DFT results

TiSi (Cmmm), +1.5% biaxial strain in the (001) plane / PBEsol / length of lattice vector a: 3.686 Å / cell length b: 4.167 Å / cell length c: 3.742 Å / density: 4.389 g/cm³ / nearest-neighbor distance averaged over all atoms: 2.626 Å / shortest Ti–neighbor distance in the first coordination shell: 2.626 Å; vs experiment: unstrained TiSi (Pnma): density = 4.21 g/cm³ (X-ray)